formula  symmetry  case  functional  remark  result  measured
In2GaAs3  Imm2  +2.25% shear strain between [001] and [100]  PET-OMat-S (machine-learned potential)  -  strain energy per atom 1.600 meV per atom; shear component of the stress tensor 0.827 GPa  -
SeCrO₆  P4cc  external pressure of 2.5 GPa  PET-OMat-S (machine-learned potential)  -  volume 12.8 Å³ per atom  -
MoRh  R3̄m  +1% biaxial strain parallel to (0001)  WC  -  mean density of states in a window of roughly ±0.2 eV centred on E_F 0.900 states/eV per atom; mean Fermi speed 6.006 10⁵ m/s  -
ordered Al₀.₂₅In₀.₇₅N  Pm3̄m  -  DFT (PBE)  -  B_0 176 GPa  -
h-magnesium oxide  -  -  DFT-LDA  -  formation energy per atom -2.98 eV/atom  MgO (Fm-3m): formation enthalpy = -3.11 eV/atom (298 K)
3C-silicon carbide  -  -0.5% biaxial strain parallel to (001)  DFT (PBE)  -  static k value 10.3  unstrained SiC (3C, F-43m): static permittivity = 10
ZrAsBr  -  sheet  hybrid DFT (HSE06)  -  calculated min. direct gap 2.663 eV  -
ordered AlSe₀.₅S₀.₅  -  freestanding sheet, isotropic in-plane strain of +6%  DFT (PBEsol)  -  mean nearest-neighbour (NN) spacing 2.408 Å; distance between the outermost atomic planes 4.794 Å; min. Se–1NN distance 2.496 Å; longest Se–neighbour distance in the first coordination sphere 2.514 Å  -
ordered Cd₀.₄Zn₀.₆S₀.₆Se₀.₄  R3m  -  DFT (PBEsol)  without LO-TO splitting  highest optical phonon frequency at Γ 332 cm⁻¹  -
Nd₂Cr₁₇B₃  R3̄m  -  DFT (PBE)  -  formation energy per atom 0.16 eV/atom  -
PtIrSi  Pm  -  DFT (PBEsol)  -  mean distance between the Ir site and its first-shell neighbors 2.613 Å  -
ordered W₀.₅Mo₀.₅SSe  P3m1  uniaxially strained by +2% along [112̄0]  DFT-LDA  -  harmonic mean of the directional hole effective masses 0.719 m_0; strain energy per atom 4.590 meV per atom; uniaxial stress (tension positive) 3.918 GPa  -